DFT results

rev-vdW-DF2 run on step N2H4* + O* → NH2NH* + OH* on Ru(0001) with a preadsorbed O coverage of 11.8 nm⁻², supercell area of 1.02 nm² (remark: not checked against measurements) finished: Δ_rE for separately adsorbed species = -0.31 eV
rev-vdW-DF2//r²SCAN+rVV10 run on amorphous HfO2 with 6.7 OH per nm², reaction O-H* + Hf(NMe2)4 → O-Hf(NMe2)3* + HNMe2 (Hf(NMe2)4 = tetrakis(dimethylamido)hafnium) at a full inhibitor layer of butanethiol (bound by BuSH + OH* → C4H9S* + H2O; 3.3 per nm²), less one molecule per cell,, 1.19 nm² cell (remark: not checked against measurements; one patch of a glass that a learned potential made; the separated products may be too high) finished: overall reaction energy, separated reactants to separated products = -1.37 eV
optB88-vdW//rev-vdW-DF2 run on splitting of chemisorbed SiHF3 into adsorbed SiF3 and a hydrogen adatom on Si-terminated CoSi2(111) (remark: not checked against measurements) finished: Δ_rE for separately adsorbed species = -0.84 eV
rev-vdW-DF2 run on reaction Ni(CH3NC(CH3)NCH2)(Me-amd)* → Ni(Me-amd)* + CH3NC(CH3)NCH2* on Al/Ni-terminated NiAl(110), Me-amd: N,N'-dimethylacetamidinate (remark: this method puts whole depositions too far uphill) finished: Δ_rE for separately adsorbed species = -0.08 eV
rev-vdW-DF2 run on CH2* + O* -> CH* + OH* on Mo (110) (remark: not checked against measurements) finished: Δ_rE for separately adsorbed species = 0.34 eV
optB88-vdW//rev-vdW-DF2 run on H loss from SiH4* to give SiH3* and H* on the Si-terminated (112) facet of tetragonal-phase MoSi2 already carrying 14.5 F adatoms per nm², supercell area of 1.24 nm² (remark: not checked against measurements; the surface itself rearranges; the layer rearranges into a higher form than its reference, and a lower one may exist; an adsorbed state may be short-lived; the layer has a lower arrangement that the search missed; may include a further rebuilding of the surface) finished: Δ_rE for separately adsorbed species = 0.15 eV
RPBE//rev-vdW-DF2 run on elementary step SiF2CH3* → SiFCH3* + F* over the silicon-terminated (021) facet of C49-phase TiSi2 (axis convention a < c < b) (remark: not checked against measurements) finished: Δ_rE for separately adsorbed species = 0.20 eV
RPBE//r²SCAN+rVV10 run on (111)-oriented silicon in which every top surface atom carries one H atom, etch step (*Si)Si(OH)3 → *Si(OH) + Si(OH)2(g) (Si(OH)2 leaving), cell area 1.15 nm² (remark: r2SCAN+rVV10 missed its lab check on desorption) finished: reaction energy to separated products = 1.46 eV
optB88-vdW//rev-vdW-DF2 run on the reaction CNH2* → NH2* + C* on Al/Sc-terminated Al3Sc(111) (remark: not checked against measurements; an adsorbed atom has sunk below the surface) finished: Δ_rE for separately adsorbed species = -1.35 eV
RPBE//rev-vdW-DF2 run on splitting of chemisorbed CH3CH2CH2 into adsorbed CH3CHCH2 and a hydrogen adatom on Si-terminated NbSi2(10-12) (remark: not checked against measurements) finished: Δ_rE for separately adsorbed species = 0.48 eV
optB88-vdW//rev-vdW-DF2 run on decomposition of chemisorbed or physisorbed HN(CH3)2 to surface-bound CH3NHCH2 and H on Al/Co-terminated CoAl(110) (remark: not checked against measurements) finished: Δ_rE for separately adsorbed species = -0.24 eV
r²SCAN+rVV10//rev-vdW-DF2 run on the reaction CH3C(CH3)NC(CH3)(O)O* → CH3C(CH3)N* + CH3C(O)O* on Cu(111) (remark: not checked against measurements) finished: Δ_rE for separately adsorbed species = -1.34 eV